InO8Pd6 [Fm-3m, No. 225]
functional: r2SCAN
average Pd Bader charge: 0.96 e
average In Bader charge: 1.97 e
average O Bader charge: -0.97 e